Computed values

PBE0-D3(BJ)//ωB97X-D3(BJ) run on gaseous AlMe(OH2), name: aqua(methyl)aluminium (remark: not checked against measurements; more diffuse functions might bind the anion more; the ion is at best metastable) finished: vertical electron detachment energy of the weakly bound anionic fragment complex = 0.46 eV
B2GP-PLYP-D3(BJ)//ωB97X-D3(BJ) run on gaseous Sc(NH2), name: amidoscandium (remark: not checked against measurements) finished: anion VDE = 0.67 eV